{"compound": "stannite Cu2CdSiTe4", "space_group": "I-42m", "method": "hybrid DFT (HSE06)", "calculated minimum vertical gap between the valence and conduction bands [eV]": 1.29, "calculated band-gap energy (incl. SOC) [eV]": 1.07}
{"compound": "post-perovskite Al2O3", "method": "hybrid DFT (HSE06)", "calculated minimum vertical gap between the valence and conduction bands [eV]": 6.55, "experiment": "Al2O3 (α, R-3c): band gap = 8.7 eV (single crystal)"}